crystal	symmetry	theory	remark	ΔE_mix vs. R3̄m Sn₃Se₄ and R3̄m Pb₃Se₄ [meV atom⁻¹]
SnPb₂Se₄	Cm	MACE-MPA-0 (machine-learned potential)	doubtful: it includes the strain energy of another functional's geometry	16.93
Sn₅PbSe₈	C2/m	rVV10	doubtful: the cell and its end members may not have kept one structure	2.174